When the (100) surface of LiCuSb [F-43m] is calculated with r2SCAN, the E_surf is 0.94 J m-2.

We ran r2SCAN on a (10-11) slab of BeTiGe [P6₃/mmc, No. 194] and found that its E_surf is 1.83 J m-2.

We ran r2SCAN on MgSc₄P₄S [I4/mmm, No. 139] and found that its ρ_calc is 3.20 g/cm^3, its energy relative to competing phases is 31 meV atom⁻¹, its atomization energy per atom is 5.09 eV/atom and its density of states at the Fermi energy is 0.07 per eV per atom.

When Ta₃C₂N [P6₃/mmc, No. 194] is calculated with r2SCAN, the ρ_calc is 14.51 g/cm^3, the energy relative to competing phases is 107 meV atom⁻¹, the atomization energy per atom is 8.12 eV/atom and the density of states at the Fermi energy is 0.36 per eV per atom.

We ran optB86b-vdW on Cu₄CsS₃ [P4/mmm, No. 123] and found that its ρ_calc is 5.38 g/cm^3, its energy relative to competing phases is 15 meV atom⁻¹ and its density of states at the Fermi energy is 0.53 per eV per atom.

We ran r2SCAN+rVV10, from the optical spectrum on Y₃CaTe₄ [Pm-3m, No. 221] and found that its Drude plasma frequency is 5.01 eV.

When AuMg₂ [P4/nmm, No. 129] is calculated with r2SCAN, the magnetic moment per atom is 0.00 Bohr magnetons per atom.

We ran HSE06 on Si₂O₃Br₂ [R3, No. 146] and found that its theoretical band gap Eg is 6.08 eV.

When Ca5Sb2Te2 [Cmce] is calculated with AMSET without the carriers' screening of phonons (r2SCAN's bands fitted to HSE06's, with spin-orbit coupling), the polar optical phonon (POP) fraction of intrinsic hole scattering at 600 K is 98 %, the p-type power factor anisotropy at 600 K (AMSET, best-axis peak over worst-axis value at the same doping) is 7.5, the doping-optimised p-type AMSET power factor along the most favourable axis at 600 K is 5.3 μW/(cm K²), the p-type conductivity at p = 10¹⁹ cm⁻³ and 600 K (AMSET) is 49 S/cm and the AMSET carrier mobility at a p-type doping level of 10¹⁹ cm⁻³ and T = 600 K is 30 cm² V⁻¹ s⁻¹.

When LiMg2Be8AlN8 [C2/m] (gap: G0W0) is calculated with r2SCAN with the gap of G₀W₀@r2SCAN, with independent particles, the max. principal optical refractive index extrapolated to zero photon energy is 2.05 and the Wemple–DiDomenico oscillator energy is 11.5 eV.

We ran Boltzmann equation in r2SCAN+rVV10 on Al₃InAs₄ [I-42m, No. 121] (temperature: 300) and found that its average lattice thermal conductivity at 300 K (r2SCAN+rVV10) is 27.9 W m-1 K-1, its smallest principal value of the lattice thermal conductivity tensor at 300 K from the Boltzmann transport equation with r²SCAN is 24.90 W m-1 K-1, its lattice thermal conductivity anisotropy ratio κ_max/κ_min at 300 K (BTE, r2SCAN) is 1.18, its mean relative phonon linewidth at 300 K (BTE, r2SCAN) is 0.35 % and its relative coherence contribution to the lattice thermal conductivity at 300 K (BTE, r2SCAN) is 0.33 %.

We ran r2SCAN+rVV10 on GaAuZn₂Te₄ [I-42m, No. 121] and found that its mean atomic volume is 28.8 A^3/atom.

When a (10-11) slab of IrBa₃N₃ [P6₃/m, No. 176] is calculated with r2SCAN, the E_vac − EF is 1.99 eV.

We ran r2SCAN+rVV10 on MoWHf₄Te₄ [Cmmm, No. 65] and found that its compression modulus is 64 GPa.

We ran Boltzmann equation in r2SCAN+rVV10 on AgSrAs [P6₃/mmc, No. 194] (temperature: 300, grain: 50) and found that its isotropic average of the lattice thermal conductivity tensor at 300 K (Boltzmann transport, r2SCAN meta-GGA) is 2.73 W m-1 K-1, its smallest principal value of the lattice thermal conductivity tensor at 300 K from the Boltzmann transport equation with r²SCAN is 2.27 W m-1 K-1, its lattice thermal conductivity anisotropy ratio κ_max/κ_min at 300 K (BTE, r2SCAN) is 1.30, its mean relative phonon linewidth at 300 K (BTE, r2SCAN) is 1.94 %, its relative coherence contribution to the lattice thermal conductivity at 300 K (BTE, r2SCAN) is 3.06 % and its average lattice thermal conductivity at 300 K for a grain size of 50 nm (r2SCAN+rVV10) is 1.8 W m-1 K-1.

When HfSi₂O₃N₂ [Cm, No. 8] is calculated with r2SCAN, the mean atomic volume is 12.7 A^3/atom.

When ZnCa₂As₂ [Pm, No. 6] is calculated with r2SCAN+rVV10, the magnetic moment per atom is 0.00 Bohr magnetons per atom.

When SnRb₂Te₄ [Pnma, No. 62] is calculated with r2SCAN+rVV10, the modulus of elasticity in shear is 10 GPa and the Young's modulus E is 26 GPa.

We ran r2SCAN on a (100) slab of BePt₆Ir₂Si₃ [F-43m, No. 216] and found that its E_surf is 2.07 J m-2.

We ran r2SCAN on AlB2-type niobium diboride and found that its ρ_calc is 6.86 g/cm^3, its energy relative to competing phases is 2 meV atom⁻¹, its atomization energy per atom is 7.00 eV/atom and its density of states at the Fermi energy is 0.33 per eV per atom. When it is measured, the density is 6.97 g/cm³ (hexagonal) and the cohesive energy is 480.3 kcal/mol (derived from the formation enthalpy).

When BaSF [P4/nmm, No. 129] is calculated with r2SCAN, the lowest plasma energy ħω_p over all polarisations is 0.06 eV, the intermediate-to-maximum principal plasma frequency ratio is 1, the solar-weighted absorptance of a planar surface is 37 %, the visible light transmittance of a film 10 nm thick is 96 %, the plasmonic quality factor −ε1/ε2 at 633 nm is 6.28 and the 633 nm reflectivity is 66 %.

We ran HSE06 on NbTaLi₂O₄ [Pmma, No. 51] and found that its theoretical lowest direct bandgap is 2.66 eV.

When Y₃Sr₂N₄ [R-3m, No. 166] (spin-orbit: if heavy) is calculated with r2SCAN, the 300 K resistivity of 8-nm-wide square nanowires from r2SCAN, corrected for spin-orbit interaction where applicable is 34.5 μΩ cm.

When SnBeSb₂ [I-42d, No. 122] is calculated with AMSET without the carriers' screening of phonons (r2SCAN's bands fitted to HSE06's, with spin-orbit coupling), the Fröhlich scattering fraction for electrons in the impurity-free crystal at 600 K is 93 %, the thermoelectric power factor (PF) anisotropy ratio, best/worst axis, with electron doping optimised for the best axis (AMSET, T = 600 K) is 6.4, the AMSET-calculated best-axis power factor (PF) at 600 K, maximized over electron concentration is 66.0 μW/(cm K²), the electron conductivity σn at 600 K (10¹⁹ electrons/cm³, AMSET) is 345 S/cm and the AMSET-calculated mobility at 600 K for an electron concentration of 10¹⁹ cm⁻³ is 212 cm² V⁻¹ s⁻¹.